Simulation summary

| Compound | System | Method | Remark | Mean length of the stretching bonds [Å] |
|---|---|---|---|---|
| clean Si(001)-2×1 | band of the antisymmetric Si-Cl stretch of Cl bonded to Si (2 modes per cell) at the reacting site after the step SiHCl3(g) → SiCl3* + H* (at the two atoms of one dimer (bare Ge and bare Ge)), 2.4 nm² cell | rev-vdW-DF2 | the product may have lower forms | 2.066 |
| hydroxylated (101) face of α-cristobalite SiO2 with 4.9 OH nm⁻² present as single silanols | band of the antisymmetric Si-Cl stretch of Cl bonded to Si (2 modes per cell) at the reacting site after the step O-SiMe3* + SiCl4 → O-SiCl3* + SiMe3Cl (earlier: SiMe3(NMe2) binds at O-H and loses NMe2 as HNMe2), computational cell 1.6 nm² in area | rev-vdW-DF2 | the product may have lower forms | 2.040 |
| β-Si3N4(0001) surface terminated with 6.0 NH2 and 6.0 NH per nm² | band of the Si-N stretch of NH2 bonded to Hf and Si (mixed with the motion of the slab's own bonds; 5 modes per cell) at the reacting site before the step N-HfCl3* + NH3 → N-HfCl2(NH2)* + HCl (earlier: HfCl4 binds at N-H and loses Cl as HCl), computational cell 1.5 nm² in area | rev-vdW-DF2 | - | 1.770 |
| hydroxylated α-Al2O3(0001) (15.3 bridging OH/nm²) | band of the Mo-O stretch of O bonded to two Al and Mo (mixed with the Al-O stretch of OH bonded to two Al; Al-O stretch of O bonded to two Al and Mo; one mode per cell) at the reacting site after the step O-H* + MoOCl4 → O-MoOCl3* + HCl, computational cell 1.4 nm² in area | rev-vdW-DF2 | the product may have lower forms | 1.890 |
| amorphous InGaZnO4 surface model (OH coverage = 6.9 nm⁻²) | band of the Ga-O stretch of OH bonded to Ga (the higher in wavenumber of 2 such; one mode per cell) at the reacting site before the step O-H* + HfCl4 → O-HfCl3* + HCl, computational cell 1.2 nm² in area | PBEsol | one small patch, and a learned potential made the glass | 1.785 |
| clean Ir(111) | band of the symmetric C-H stretch of CH3 bonded to Ga (2 modes per cell) at the reacting site after the step GaMe3 → GaMe2* + Me*, computational cell 1.0 nm² in area | rev-vdW-DF2 | the product may have lower forms | 1.101 |
| Mo(110)-(2×1)-O with O in threefold hollows at half-monolayer coverage | band of the antisymmetric N-H stretch of weakly hydrogen-bonded NH2 bonded to two Mo (one mode per cell) at the reacting site after the step NH3 → NH2* + H* (NH3 dissociates at a bond to H), computational cell 1.1 nm² in area | rev-vdW-DF2 | the product may have lower forms | 1.029 |